First-principles data

Q: What does ωB97M-V/C-PCM//B3LYP-D4 give for Si–N bond cleavage in Si(CH$_{3}$)$_{2}$(NH$_{2}$)-NHSiH$_{3}$ (SiCN cluster model) by HF with H$_{3}$PO$_{4}$ in aqueous solution (associative route in 1 M pre-associated etchant with 3 extra explicit solvent waters) (remark: this method missed its lab check; the vibrations don't confirm a saddle)?
A: The Gibbs energy of the third transition state relative to the separated reactants (Si-N breaks, 25 °C) is -14.3 kJ/mol.

Task: estimate the PBEsol on HSE06 geometries result for C on O's site in hexagonal La2O3 in P-3m1 (charge 0, spin 1, on the O site with 6 La at a mean 2.73 Å, about C2h symmetry, nucleus: La with 6 O at 2.34 to 2.76 Å and 1 C at 2.79 Å, 2.79 Å from the atom with the most spin, mean of 4 alike).
Answer: net spin on the atom (in its Voronoi cell) 0.048 electrons

Task: estimate the r²SCAN on r²SCAN+rVV10 geometries result for an N atom (bonded to 2 C and Zr; one of 2 alike) of intact adsorbed Zr(NMe2)4 on fluorinated m-HfO$_{2}$(-111) slab with 18.3 F atoms per nm² of surface (coverage 0.76 × 10¹⁴ cm⁻²) (remark: the surface is metastable, as it has a lower form; a bond of the surface opens).
Answer: Bader charge of N (ground state) -1.28 e, Bader charge of N (with the core hole, counting its charge) -1.19 e, adsorbate's gain of Bader electrons with the core hole (which overstates the charge transfer) 0.14 and range of the initial-state N 1s shifts over the like atoms (highest less lowest) 0.23 eV

Task: estimate the r2SCAN result for an O atom (bonded to 2 In and 2 Ga; 2.75 Å from the defect) at an O vacancy (charge 0; the missing O was bonded to 1 In and 3 Ga; nearest metals Ga at 1.5 Å, Ga at 2.0 Å, Ga at 2.4 Å, In at 2.5 Å and Ga at 3.2 Å) in amorphous phase of In-Ga-Zn-O with 1:4:1 cation stoichiometry (remark: not checked against measurements; a learned potential made the glass; with the core hole its sign may differ).
Answer: initial-state O 1s binding-energy shift (relative to its element's mean in the defect-free film) -0.18 eV and initial-state O 1s binding-energy shift (relative to the same atom without the defect) 0.19 eV

Task: estimate the RPBE on r²SCAN+rVV10 geometries result for a wurtzite Al$_{0.67}$Sc$_{0.33}$N(0001) capacitor with short-circuited Al(111) electrodes (8 cation planes thick, ordered alloy with zigzag chains of the rarer cation, fcc Al strained to fit the film, abrupt single-domain model, polarized from bottom to top, with one N vacancy in the layer of cation plane 2 from the bottom, one per 55 Å², neutral cell) (remark: not checked against measurements; an electrode reconstructed).
Answer: vacancy formation energy (relative to N2 at 0 K, uncorrected) 3.28 eV

Q: What does HSE06 on r²SCAN geometries give for Al_In substitutional defect at a 90° Shockley partial with In core in InP in No. 216 (Burgers vector 1/6⟨112⟩, line along ⟨110⟩, glide plane (111), core structure: glide set, with the double-period reconstruction, one defect per 16.7 Å of line) (remark: not checked against measurements)?
A: The most stable charge state (at the core, Fermi level 64% of the way up the gap) is 0.00 e and the most stable charge state (in the bulk, Fermi level 64% of the way up the gap) is 0.00 e.

Q: What does RPBE + harmonic transition-state theory on rescaled r²SCAN geometries and vibrations give for Ar diffusing interstitially in Ru in No. 194 (in the (001) plane, along the fastest axis) (remark: not checked against measurements; the small cell strains the interstitial, raising its energy; the small cell strains the saddle, raising its energy; most of the impurity would be trapped at vacancies, so a measured diffusivity would be lower)?
A: The log10 of the diffusivity in m²/s (100 °C) is -17.4, the log10 of the diffusivity in m²/s (400 °C) is -12.5, the log10 of the diffusivity in m²/s (800 °C) is -10.2, the activation energy of diffusion (Arrhenius slope at 400 °C) is 0.81 eV and the log10 of the diffusion prefactor D0 in m²/s (400 °C) is -6.4.

Task: estimate the PBEsol on HSE06 geometries result for Si on Al's site next to Y on Al's site in alpha-Al2O3 in R-3c (charge 0, spin 1/2, about C3 symmetry, nucleus: O with 4 Al at 1.86 to 2.00 Å, 4.91 Å from the atom with the most spin, mean of 3 alike) (remark: this charge is never the stable one).
Answer: isotropic ¹⁷O hyperfine coupling a -4.47 MHz, axial ¹⁷O hyperfine coupling b (A∥ = a + 2b) -0.62 MHz, quadrupole coupling eQVzz/h of ¹⁷O 2.70 MHz and net spin on the atom (in its Voronoi cell) 0.004 electrons

Q: What does LC-ωPBE-D3(BJ)/SMD//B3LYP-D4 with no outer waters give for the aqueous conversion of [Hf(C2H5O2)(OH)5]²⁻ (octahedral, singlet, ligand bound by 1 alcohol O, protonated at alcohol O) to [Hf(C2H4O2)(OH)4]²⁻ (octahedral, singlet, ligand bound by 2 alcohol O) (balanced by liquid water; ligand, in any protonation state: ethylene glycol) (remark: not checked against measurements)?
A: The standard Gibbs energy change at 25 °C is -6.1 kJ/mol.

Task: estimate the harmonic transition-state theory on r²SCAN+rVV10//rev-vdW-DF2 result for the reaction AlH3(N(CH3)3)* → AlH3* + N(CH3)3* on Al/Co-terminated CoAl(110) precovered with 6.6 Cl per nm² (periodic surface cell of 0.91 square nanometres) (remark: the same calculation in rev-vdW-DF2 missed its lab check on clean surfaces' barriers; no saddle was found on the path; the slab's lower magnetic state isn't used; may be too fast, as any rise to the separated fragments isn't counted).
Answer: log10 of the reaction probability per collision from the gas (300 °C, if the layer doesn't block it) 0.0

Q: What does PBE0-D3(BJ)/SMD//B3LYP-D4 give for the reaction of Ge(OGeH$_{3}$)(OH)$_{2}$–OGeH$_{3}$ (model compound for GeO$_{2}$) with HF and the H$_{3}$O⁺ ion that cleaves the Ge–O linkage in water (associative route in 1 M pre-associated etchant with 3 extra explicit solvent waters) (remark: this method missed its lab check; the change with temperature is unreliable)?
A: The log10 of the Eyring rate per bond in s⁻¹ (80 °C, 1 mol/L of preassociated etchant) is 6.3.

Q: What does ωB97M-V//ωB97X-D3(BJ) give for the gas-phase silylation Ni(Me-amd)2 + Si2H6 → Ni(Me-amd)(SiH3) + SiH3N(C(CH3)(NCH3))(CH3) (Me-amd: N,N'-dimethylacetamidinate) (remark: not checked against measurements; the saddle lies below the separated products; a far lower saddle may exist)?
A: The activation enthalpy at 298 K (from separated reactants, triplet path) is 49.9 kJ/mol.

Task: estimate the RPBE result for an isolated Sn adatom on Fe(100) (remark: the same calculation in r2SCAN+rVV10 missed its lab check on barriers).
Answer: hopping diffusion barrier in the easiest direction 0.663 eV and barrier for exchange with a surface atom 0.704 eV

Task: estimate the HSE06 ΔSCF on r²SCAN geometries result for an In atom (with a share of the trapped electrons; neighbours O at 2.08, 2.11 and 2.18 Å; nearest metal Ga at 2.71 Å; 1.66 Å from the defect) at an O vacancy (charge 0; the missing O was bonded to 2 In and 1 Ga; nearest metals Ga at 1.5 Å, In at 1.7 Å, In at 2.5 Å, Ga at 2.8 Å and Zn at 3.1 Å) in amorphous phase of In-Ga-Zn-O with 2:3:1 cation stoichiometry (remark: not checked against measurements; a learned potential made the glass).
Answer: core-level In 3d binding-energy shift (relative to its element's mean in the defect-free film) -0.31 eV

Q: What does PBEsol give for the band of the Si-O stretch of O bonded to Mg and Si (one mode per cell) at the reacting site after the step Mg-O-H* + Hf(NMe2)4 → Mg-O-Hf(NMe2)3* + HNMe2 (earlier: MgCp2 binds at O-H and loses Cp as CpH, then H2O replaces the grafted group's Cp with OH, releasing CpH) on (101)-oriented alpha-cristobalite SiO$_{2}$ with 4.9 Q3 Si-OH surface sites per nm² (slab model with a cell area of 1.6 nm²) (remark: not checked against measurements; the product may have lower forms)?
A: The infrared intensity (per cell, field normal to the surface) is 180 km/mol.

Task: estimate the HSE06 at r²SCAN's lattice result for the N-vacancy pair (N$_\text{P}$–V$_\text{P}$) in GaP (charge +3, Cs symmetry, local vibrational mode: the highest of 3, mainly a stretch of Ga-N).
Answer: harmonic wavenumber (64-site cell, one k-point) 582 cm-1

Task: estimate the ωB97M-V//r²SCAN+rVV10 result for MoO$_{2}$Cl$_{2}$ on AlN(10-10) capped by one F per surface Al and one H per surface N (molecular adsorbate, areal density 1.08 nm⁻²) (remark: not checked against measurements).
Answer: adsorption energy (negative if bound) -0.97 eV

Q: What does r²SCAN on r²SCAN+rVV10 geometries give for an F atom (bonded to 3 W of the surface) of reacted MoF6 (split into F5Mo (on O and W) and F (on W)) on half-monolayer (2×1) phase of O in triply coordinated sites on W(110) (coverage 0.88 × 10¹⁴ cm⁻²) (remark: other products may be lower)?
A: The Bader charge of F (ground state) is -0.71 e, the Bader charge of F (with the core hole, counting its charge) is -0.06 e and the adsorbate's gain of Bader electrons with the core hole (which overstates the charge transfer) is 0.41.

Task: estimate the r2SCAN result for a Ga atom (bonded to 4 O; to 5 O without the defect; 3.35 Å from the defect) at interstitial H (charge -1; as H on metal; nearest metals In at 1.8 Å, In at 2.1 Å, In at 3.1 Å, Ga at 3.3 Å and Ga at 3.3 Å) in amorphous In-Ga mixed oxide with a molar In-to-Ga ratio of 1:1 (remark: not checked against measurements; a learned potential made the glass; usually not the lowest form at this charge; includes a lasting rearrangement of the glass; without the cell's charged background, about 0.2 eV higher per unit of positive charge; with the core hole its sign may differ).
Answer: initial-state Ga 1s binding-energy shift (relative to its element's mean in the defect-free film) -0.19 eV and initial-state Ga 1s binding-energy shift (relative to the same atom without the defect) 0.04 eV

Task: estimate the r2SCAN result for a Ga atom (bonded to 6 O; to 5 O without the defect; 3.49 Å from the defect) at an O vacancy with one H 3.5 Å away (charge -1; as H on metal; the missing O was bonded to 3 In and 1 Zn; the metals nearest to the vacant site are Zn at 1.5 Å, Zn at 1.7 Å, Zn at 1.8 Å, Zn at 2.4 Å and Zn at 3.2 Å) in amorphous InGaZnO4 (remark: not checked against measurements; a learned potential made the glass; metals trap two of the electrons, and in HSE06 such forms are almost never as stable as charge +1; includes a lasting rearrangement of the glass; without the cell's charged background, about 0.2 eV higher per unit of positive charge; with the core hole its sign may differ).
Answer: initial-state Ga 1s binding-energy shift (relative to its element's mean in the defect-free film) 0.27 eV and initial-state Ga 1s binding-energy shift (relative to the same atom without the defect) -0.02 eV

Q: What does ωB97X-D3(BJ) give for gaseous YCp2(SH) (name: bis(cyclopentadienyl)(sulfanyl)yttrium)?
A: The shortest Y-C distance (center to ligand) is 2.591 Å, the longest Y-C distance (center to ligand) is 2.608 Å, the Y-S distance is 2.575 Å, the Cp-Y-Cp angle is 135 degrees, the smallest Cp-Y-S angle is 109 degrees and the largest Cp-Y-S angle is 116 degrees.

Q: What does HSE06 on r²SCAN geometries give for an O atom (bonded to 3 In; 3.56 Å from the defect) at an O vacancy (charge +2; the missing O was bonded to 1 In, 2 Ga and 1 Zn; nearest metals Zn at 2.4 Å, Ga at 2.5 Å, In at 2.8 Å, Ga at 2.9 Å and Ga at 3.5 Å) in amorphous In-Ga-Zn oxide (In:Ga:Zn = 3:2:1) (remark: such values missed their lab check; a learned potential made the glass; the sign means little, as η is near 1)?
A: The quadrupole coupling C_Q of ¹⁷O is 5.94 MHz.

Q: What does rev-vdW-DF2//r²SCAN+rVV10 give for Ge(100) slab with I surface coverage of 4.7 atoms per square nanometre, built from the bare p(2×2) surface with buckled dimers (in-plane supercell area: 1.28 nm2) (remark: r2SCAN+rVV10 missed its lab check on level shifts)?
A: The shift of the vacuum level from the unmodified surface (against the potential deep in the slab) is 0.64 eV.

Task: estimate the r²SCAN with half a core hole result for an O atom (neighbours Zn at 1.88 Å (which has 4 O), In at 2.09 Å (5 O), In at 2.13 Å (6 O); 3.49 Å from the defect) at an O vacancy (charge +2; the missing O was bonded to 3 In; nearest metals In at 2.1 Å, In at 2.5 Å, In at 2.8 Å, Zn at 3.0 Å and Zn at 3.3 Å) in amorphous In-Zn mixed oxide with a molar In-to-Zn ratio of 2:1 (remark: such values missed their lab check; a learned potential made the glass; includes a lasting rearrangement of the glass).
Answer: shift of the onset of the O K-edge absorption (relative to the same atom without the defect) -0.44 eV and shift of the centroid of the O K-edge absorption (relative to the same atom without the defect) -0.16 eV